Simulation summary

- Ti3NiRhIrGa3 (space group P-6): r2SCAN meta-GGA rigidity modulus 89.9 GPa, E 231 GPa, Poisson ratio 0.29, density ρ 9.00 g/cm³, incompressibility K 180 GPa, universal anisotropic index 0.04
- LaY$_2$Mg$_5$ (space group I4/mmm, no. 139): r2SCAN meta-GGA atomic volume 27.2 Å³ per atom
- Ti6RuTe2 (space group P-62m): r2SCAN meta-GGA 3d orbital population per Ti atom (occupied states) 3.0, barycentre of the filled part of the Ti 3d band referenced to the Fermi energy -1.63 eV, 4d orbital population per Ru atom (occupied states) 7.3, barycentre of the filled part of the Ru 4d band referenced to the Fermi energy -2.88 eV, 5s orbital population per Te atom (occupied states) 1.6, barycentre of the filled part of the Te 5s band referenced to the Fermi energy -13.36 eV
- BaIr$_2$In$_2$ (space group I4/mmm, no. 139): r2SCAN meta-GGA EFG tensor eigenvalue V$_{zz}$ for Ba 10.8 ×10²¹ V/m², asymmetry parameter of the electric field gradient at Ba 0.00, Ba quadrupolar coupling magnitude 61.8 MHz, highest nuclear quadrupole resonance frequency of barium 30.9 MHz, EFG tensor eigenvalue V$_{zz}$ for In -0.89 ×10²¹ V/m², asymmetry parameter of the electric field gradient at In 0.00